Calculated properties

t-phase ZrO2 (space group P42/nmc) with 6.25 cation% Al and 6.25 cation% Ta, εxx = εyy = -2% referred to the polar phase's (001) plane, this phase's own lowest-energy orientation, one SQS realization, Zr28Al2Ta2O64 by r2SCAN+rVV10 => mean bond length of zirconium atoms 2.130 Å